Computed values

With DFT (r2SCAN), we obtain for AgSbTe in Pnma a heat of formation of -0.1 eV atom⁻¹.
Calculations on Nb$_{3}$TiS$_{4}$Se$_{4}$ in P3m1 with rVV10 (remark: doubtful: two programs disagree under rVV10) yield a magnetization M of 0.1 Bohr magnetons per atom.
Calculations on ZnCu$_{2}$SiSSe$_{3}$ in Cm (50% unlike-species pairs, Cm ordering) with AM05 (remark: doubtful: it includes the strain energy of another functional's geometry) yield a configurational energy relative to the ordered Cm structure containing 67% unlike pairs of 4.217 meV atom⁻¹.
With B1WC, we obtain for ZrLa$_{2}$CaO$_{6}$ in R3 (constrained to the CaY$_{2}$ZrO$_{6}$ lattice) a computed energy gap of 6.0 eV.
Calculations on B$_{2}$AsSb in R3m with hybrid DFT (HSE06) yield a volume per atom of 16 Å³ per atom.
With r2SCAN+SOC, we obtain for Hf6CN2 in P-31m (-1% biaxial strain in the (10-10) plane) a volume per atom of 15 Å³ per atom.
Calculations on Zn$_{4}$FeMn in Immm (under +3.38% shear between [100] and [001]) with hybrid DFT (HSE06) yield a density of states within about 0.2 eV of the Fermi energy of 0.225 states/eV per atom, a spin polarisation near the Fermi level of -28.75 % and a largest on-site spin moment of 4.017 μ_B.
With MACE-MPA-0 (machine-learned potential), we obtain for Mg$_{7}$Se$_{5}$Te$_{2}$ in R3m a volume per atom of 29 Å³ per atom.
With DFT (PBEsol), we obtain for W2VCr2N5 in R3m (remark: doubtful) a heat of formation of -0.5 eV atom⁻¹.
With DFT (PBEsol), we obtain for VAuS$_{2}$ in R$\bar{3}$m (at 10 GPa) a density of states within about 0.2 eV of the Fermi energy of 0.379 states/eV per atom and an average electron speed at the Fermi level of 4.040 10⁵ m/s.
Calculations on Cu$_{2}$Rh$_{6}$Ca$_{3}$Ba in R3m with DFT (r2SCAN) yield a volume per atom of 18 Å³ per atom.
Calculations on GeAs2O7 in P63/m (on the lattice of SiAs2O7) with hybrid DFT (HSE06) yield a computed energy gap of 5.3 eV.
Calculations on CdSrRb$_{2}$Sb$_{2}$ in P$\bar{4}$m2 (constrained to the Rb$_{2}$SrCdAs$_{2}$ lattice) with hybrid DFT (HSE06) yield a computed smallest valence-to-conduction band gap at the same k-point of 1.571 eV.
With rev-vdW-DF2, we obtain for Zr3S3Se2Te in P3m1 a density of states within about 0.2 eV of the Fermi energy of 0.549 states/eV per atom.
With MVS, we obtain for CuCo$_{3}$Nb$_{2}$ in R$\bar{3}$m a density of states within about 0.2 eV of the Fermi energy of 1.335 states/eV per atom.
Calculations on Mo3Ru2Cu3 in R32 with HISS yield a bulk modulus of 229 GPa.